DFT results

Within DFT-PBEsol, Zn diffusion along the Σ5 (210)[001] symmetric tilt grain boundary in bcc Mo (remark: the same calculation in r2SCAN missed its lab check) is found to have a segregation energy, E_seg, with respect to the most stable bulk site in Mo (negative for attraction) of -0.56 eV.